Crystal; Functional; Remark; Log10 of the forward rate constant in s⁻¹ (200 °C); Log10 of the forward rate constant in s⁻¹ (300 °C); Log10 of the forward rate constant in s⁻¹ (400 °C); Log10 of the backward rate constant in s⁻¹ (300 °C, per site at unit coverages)
loss of one H atom from adsorbed CH2C(O)CHC(CH)O to the Ru(10-11) surface, leaving CH2C(O)CHC(C)O* and H*; harmonic transition-state theory on r2SCAN+rVV10//rev-vdW-DF2; the same calculation in rev-vdW-DF2 missed its lab check on barriers; 9.4; 10.1; 10.6; 4.5